Calculations on a praseodymium dopant on a zirconium site in O$_6$TiZr$_2$ (space group P4$_2$/mnm, #136) with r2SCAN, against HSE06's band edges yield a defect's donor level, below the conduction-band bottom of 3.84 eV, a defect's acceptor level, above the valence-band top of 0.52 eV and a defect's deepest level, from the nearer band edge of 0.52 eV.
Calculations on cadmium at a substitutional site in B (space group Pnnm, #58) with r2SCAN, against HSE06's band edges yield a defect's donor level, below the conduction-band bottom of 0.60 eV and a defect's deepest level, from the nearer band edge of 1.01 eV.
With r2SCAN+rVV10, against HSE06's band edges, we obtain for interstitial cobalt in AsS (space group Pbcn, #60) a defect's donor level, below the conduction-band bottom of 0.85 eV, a defect's acceptor level, above the valence-band top of 1.07 eV and a defect's deepest level, from the nearer band edge of 0.36 eV.
Calculations on interstitial sodium in ordered MgSn$_{0.5}$Ge$_{0.5}$N$_2$ (space group Pmn2$_1$, #31) with a hydrogen-like model (on r2SCAN's band mass) (remark: a hydrogen-like estimate) yield a defect's donor level, below the conduction-band bottom of 0.03 eV and a defect's deepest level, from the nearer band edge of 0.03 eV.
With r2SCAN, against HSE06's band edges, we obtain for an antimony dopant on a germanium site in Cu$_2$GeO$_3$ (space group Cc, #9) a defect's donor level, below the conduction-band bottom of 0.92 eV, a defect's acceptor level, above the valence-band top of 0.63 eV and a defect's deepest level, from the nearer band edge of 0.63 eV.
With a hydrogen-like model (on r2SCAN's band mass), we obtain for interstitial lithium in Ga$_4$O$_8$Si (space group C2/m, #12) (remark: a hydrogen-like estimate) a defect's donor level, below the conduction-band bottom of 0.04 eV and a defect's deepest level, from the nearer band edge of 0.04 eV.
Calculations on interstitial sulfur in CaIrO3-type GeMgO$_3$ with r2SCAN, against HSE06's band edges yield a defect's donor level, below the conduction-band bottom of 2.28 eV and a defect's deepest level, from the nearer band edge of 2.36 eV.
Calculations on a phosphorus dopant on a sulfur site in ordered Mg$_{0.25}$Zn$_{0.75}$S (space group P$\bar{4}$3m, #215) with r2SCAN, against HSE06's band edges yield a defect's donor level, below the conduction-band bottom of 3.06 eV, a defect's acceptor level, above the valence-band top of 1.33 eV and a defect's deepest level, from the nearer band edge of 1.33 eV.